Simulation summary

crystal; symmetry; system; functional; remark; result; observed
CsB2TaO6; No. 31; -; optB88-vdW; -; "calculated largest gap near E_F 3.432 eV; calculated HOMO-LUMO energy gap ΔE_HL 3.432 eV"; -
Ti2Ni5Pd; No. 139; -; DFT-PBEsol; -; energy relative to the composition-weighted average of TiPd3 and TiNi3 in their Pm-3m forms 31.61 meV atom⁻¹; -
Tl2MnSnCl6; R-3; -; DFT-HSE06; not the ground state; "m_h* (harmonic average over directions) 0.513 m0; largest on-site spin moment 4.556 Bohr magnetons"; -
Pb5SSe3Te; No. 8; neutral Pb-on-Se antisite defect (site 3 of 3), 30-atom supercell, referenced to the pure elements; DFT (LDA); doubtful: it includes the strain energy of another functional's geometry; defect formation enthalpy ΔH_f 2.6 eV; -
CoCu (10-11) surface; No. 166; film 6.4 angstroms in thickness; DFT-PBEsol; -; work function φ 4.8 eV; -
BaTiO3; C2221; -; DFT (LDA); doubtful: it includes the strain energy of another functional's geometry; formation energy -3.5 eV atom⁻¹; BaTiO3 (P4mm): formation enthalpy -397.6 kcal/mol (298 K)
Pd4Au5 (100) surface; No. 139; film 12.8 angstroms in thickness; DFT (LDA); doubtful: it includes the strain energy of another functional's geometry; specific surface energy 2.1 J/m^2; -
Cu2O (101) surface; No. 96; film 3.5 angstroms in thickness; r2SCAN+D3(BJ)-ATM; doubtful: the cells may differ in a second way, such as a distortion that only some of them made, so their differences needn't come from the stated change; specific surface energy 0.7 J/m^2; -
Cd5HgSe4Te2; No. 8; neutral vacancy on the Se sublattice (site 1 of 4), 36-atom supercell, referenced to the pure elements; DFT-HSE06; -; defect formation enthalpy ΔH_f 2.9 eV; -
KSr2InBr6; No. 146; Te substituting for Br (site 1 of 2), substitution level 1/18; CAM-B3LYP; -; "calculated HOMO-LUMO energy gap ΔE_HL 3.804 eV; net spin magnetisation per cell 1 Bohr magnetons; largest on-site spin moment 0.277 Bohr magnetons"; -
Mo2S2SeTe; -; 2D form; DFT (LDA); doubtful; valence band maximum below the vacuum level 5.2 eV; -
Sc3Ru3Ge2Si; P-62m; neutral Sc-on-Ru antisite, 27-atom cell; HISS; -; near-Fermi-level density of states (DOS, window half-width ≈ 0.4 eV) 0.204 states/eV per atom; -
TaMnCo2; No. 225; vanadium substituting for Mn, substitution level 1/8; PBEsol+DMFT; -; "largest lasting magnetic moment of any d shell in the paramagnetic regime 3.590 Bohr magnetons; largest unscreened (instantaneous) d-shell local moment 3.744 Bohr magnetons"; -
Ti2Rh; No. 139; Sb substituting for Ti, substitution level 1/18; DFT-PBEsol; -; near-Fermi-level density of states (DOS, window half-width ≈ 0.4 eV) 0.659 states/eV per atom; -
V3PdCu (110) surface; No. 107; film 8.5 angstroms in thickness; optB86b-vdW; -; work function φ 4.8 eV; -
ordered Ge0.5Si0.5C; No. 40; -; PET-OMAD-S (machine-learned potential); doubtful: it relaxed to a cell whose proportions differ from the given one's by over 8%; formation energy 0.8 eV atom⁻¹; -
RuNi2Cu; R3m; (11-20) surface, 5.1 Å film; DFT-HSE06; doubtful: it includes the strain energy of another functional's geometry; specific surface energy 1.8 J/m^2; -
KAsF6; C2/m; (010) surface, 3.8 Å film; r2SCAN+D4; -; calculated lowest direct band-gap energy E_dir 7.193 eV; -
BaCoSi2 (100) surface; No. 59; film 7.7 angstroms in thickness; DFT-HSE06; -; work function φ 2.9 eV; -
In4Ga3As7; No. 1; neutral vacancy on the As sublattice (site 2 of 7), 28-atom supercell; DFT (LDA); doubtful; "net spin magnetisation per cell 0.000 Bohr magnetons; largest on-site spin moment 0.000 Bohr magnetons"; -
Zr3AlS; No. 63; -; r2SCAN+SOC; -; near-Fermi-level density of states (DOS, window half-width ≈ 0.4 eV) 0.638 states/eV per atom; -
Pt2Al3; No. 164; Zn substituting for Pt, doped with 3.57% zinc; DFT-r2SCAN; -; "lattice constant a 4.216 angstrom; cell parameter along the c axis 5.186 angstrom; average nearest-neighbor distance at the 11-coordinate dopant site 2.734 angstrom; atomic volume change ΔΩ/Ω_0 0.143 %"; -
ScV2Ga4; I4/mmm; neutral Ga vacancy, 28-atom cell; DFT-r2SCAN; -; "mean outward relaxation of the nearest neighbours around the defect -0.063 angstrom; maximum host-atom displacement 0.284 angstrom"; -
CsO3Br (11-20) surface; No. 160; film 6.4 angstroms in thickness; DFT-HSE06; -; calculated band gap 6.3 eV; -
Ge5S2SeTe2 (010) surface; No. 8; film 7.9 angstroms in thickness; MS-PBEl; -; electron affinity χ 4.2 eV; -
Ti2Nb3N5; I4/mmm; (110) surface, 4.3 Å film; DFT-r2SCAN; -; near-Fermi-level density of states (DOS, window half-width ≈ 0.2 eV) 0.559 states/eV per atom; -
NiSi; No. 59; Mo substituting for Ni, substitution level 1/16; r2SCAN+rVV10; -; energy of substitution 1.0 eV; -
ordered Cd0.125Zn0.875O; No. 156; neutral O self-interstitial, 48-atom supercell, referenced to the pure elements; r2SCAN+D4; -; defect formation enthalpy ΔH_f 1.4 eV; -
Cd2Zn4STe5; No. 8; -; DFT-PBEsol; -; m_h* (harmonic average over directions) 0.183 m0; -
B4PAsSb2; No. 121; neutral Sb-on-As antisite defect, 32-atom supercell, referenced to the pure elements; DFT-r2SCAN; -; defect formation enthalpy ΔH_f 0.7 eV; -
La3Co2Ga3; No. 12; -; DFT-PBEsol; without LO-TO splitting; top zone-centre optical mode 277 cm⁻¹; -
YAgSnPbS4; P2/m; -; MACE-MPA-0 (machine-learned potential); -; formation energy -0.9 eV atom⁻¹; -